| Formula | Symmetry | Case | Functional | Result |
|---|---|---|---|---|
| ordered BaHf0.5Ti0.5S3 | Cm | - | r2SCAN+rVV10 | ρ_calc 4.78 g/cm³; decomposition energy ΔEd (compound minus competing phases) 36 meV per atom; E_coh 5.49 eV/atom |
| ScAuSi | P-62m | - | r2SCAN | total magnetic moment per atom 0.00 Bohr magnetons per atom |
| U2Cu2As3O | P4/nmm | - | r2SCAN+rVV10 | ρ_calc 10.16 g/cm³; decomposition energy ΔEd (compound minus competing phases) -18 meV per atom; E_coh 5.28 eV/atom; electronic DOS g(EF) 0.48 per eV per atom |
| NaGaGe | P6_3/mmc | - | r2SCAN | formation enthalpy -0.22 eV/atom |
| Zr4Ir7Ge6 | Im-3m | - | PBE | total magnetic moment per atom 0.00 Bohr magnetons per atom |
| BaNiN | P4_2/mmc | - | r2SCAN+rVV10 | formation enthalpy -0.56 eV/atom |
| FeThI5Br | P1 | - | r2SCAN+U+rVV10 | total magnetic moment per atom 0.00 Bohr magnetons per atom |
| Ta3VC4 | Pm-3m | - | r2SCAN | ρ_calc 12.38 g/cm³; decomposition energy ΔEd (compound minus competing phases) 18 meV per atom; E_coh 8.02 eV/atom; electronic DOS g(EF) 0.32 per eV per atom |
| antiperovskite Ba3SnO | Pm-3m | (100) surface | PBE | surface energy 0.55 J m-2 |
| Zr6SiSb2 | P-62m | - | r2SCAN | relative mass taken up as H2 in the first step 0.49 % |
| La2CuAlO5 | P-6m2 | - | PBE | total magnetic moment per atom 0.00 Bohr magnetons per atom |
| Ni5Zr3Te6 | P31m | - | r2SCAN+rVV10 | formation enthalpy -0.67 eV/atom |
| PbBeSiO4 | P63 | - | PBE | total magnetic moment per atom 0.00 Bohr magnetons per atom |
| CsGaTeS | Immm | - | r2SCAN | total magnetic moment per atom 0.00 Bohr magnetons per atom |
| Na2ThF6 | Immm | - | r2SCAN | total magnetic moment per atom 0.00 Bohr magnetons per atom |
| OsPTe | P2_1/c | no spin | PBE | formation enthalpy -0.36 eV/atom |
| CoRh2Zn | P4/mmm | - | r2SCAN | volume per atom 13.2 Å³ per atom |
| MgInAlTe4 | I-4 | - | HSE06 | calculated energy gap 2.17 eV |
| YMn3Co2 | Cmmm | - | r2SCAN | total magnetic moment per atom 0.77 Bohr magnetons per atom |
| RuVO5 | Imma | - | r2SCAN+U | ρ_calc 3.91 g/cm³; decomposition energy ΔEd (compound minus competing phases) 57 meV per atom |
| Zr5Co4Sb5 | I-4m2 | - | r2SCAN | formation enthalpy -0.73 eV/atom |
| BaGa2Se4 | I422 | - | r2SCAN | total magnetic moment per atom 0.00 Bohr magnetons per atom |
| Ni3Be8B | R3m | - | r2SCAN | G-modulus 160 GPa; Young's modulus 368 GPa |
| Rb2NaMnF6 | I4/mmm | - | r2SCAN+U fit to orders, Monte Carlo | Curie point from a fit to magnetic orderings 1 K |